BEEF-vdW on rescaled rev-vdW-DF2 geometries gives S(ads) on the (Si,Ti)-terminated (210) face of TiSi (axes b < c < a, 1.0 S atoms/nm², most stable site) (remark: the same calculation in rev-vdW-DF2 missed its lab check on pure metals) an energy of adsorption per S atom from H2S gas with release of H2 gas (negative for an exothermic process) of -1.89 eV.
RPBE on rescaled rev-vdW-DF2 geometries predicts that atomic N on the Mo(100) surface (1.3 N atoms/nm², most stable site) (remark: the same calculation in rev-vdW-DF2 missed its lab check on pure metals; run without spin, though it may be magnetic) has a nitrogen adsorption energy ΔE_ads referenced to NH3(g) − 3/2 H2(g) (negative values are exothermic) of -1.08 eV.
rev-vdW-DF2 gives atomic Si adsorbed on stepped Ru(10-15) (Si at 1.0 at./nm², strongest binding site) (remark: this method missed its lab check on pure metals) an energy of Si(s) → adsorbed Si, negative if exothermic of -2.06 eV.
HSE06-D3(BJ) on r2SCAN+rVV10 geometries gives one neon atom on suspended monolayer 1H-MoTe2 with a single top-side tellurium vacancy (remark: r2SCAN+rVV10 missed its lab check on the few such cases measured) an adsorption energy in the physisorption well on the upper side, negative if bound of -0.058 eV.
BEEF-vdW on rescaled rev-vdW-DF2 geometries predicts that an adsorbed O atom on the Ti(0001) surface (O at 1.9 at./nm², strongest binding site) (remark: the same calculation in rev-vdW-DF2 missed its lab check on pure metals; magnetic, but relaxed without spin) has an energy of adsorption per O atom from H2O gas with release of H2 gas (negative for an exothermic process) of -3.56 eV.
rev-vdW-DF2 on r2SCAN+rVV10 geometries gives a single H2O molecule on suspended graphene with a two-atom vacancy surrounded by 4 N dopants substituting the rim carbons (remark: r2SCAN+rVV10 missed its lab check on the few such cases measured; the molecule can also react with the sheet) an E_ads (physisorption, negative = bound) of -0.460 eV.
HSE06-D3(BJ) on r2SCAN+rVV10 geometries gives a single N2 molecule on freestanding single-layer h-BN with a 13-atom pore of the three rings around one B, its 9 edge atoms each terminated by one H (remark: r2SCAN+rVV10 missed its lab check on the few such cases measured) an E_ads (physisorption, negative = bound) of -0.132 eV.
r2SCAN+rVV10 on rescaled rev-vdW-DF2 geometries gives an adsorbed P atom on the Cu(100) surface (P at 1.7 at./nm², strongest binding site) (remark: the same calculation in rev-vdW-DF2 missed its lab check on pure metals) a phosphorus adsorption energy ΔE_ads referenced to PH3(g) − 3/2 H2(g) (negative values are exothermic) of -1.26 eV.
rev-vdW-DF2 on r2SCAN+rVV10 geometries predicts that one N2 molecule on free-standing 1L 1H-WS2 with a closest-spaced pair of S vacancies, one in the upper and one in the lower face (remark: r2SCAN+rVV10 missed its lab check on the few such cases measured; the molecule can also react with the sheet) has an E_ads (physisorption, negative = bound) of -0.148 eV.
RPBE on rescaled rev-vdW-DF2 geometries gives atomic O on the Si-terminated hexagonal MoSi2(10-11) surface (O at 1.4 at./nm², strongest binding site) (remark: the same calculation in rev-vdW-DF2 missed its lab check on pure metals) an energy of adsorption per O atom from H2O gas with release of H2 gas (negative for an exothermic process) of -0.76 eV.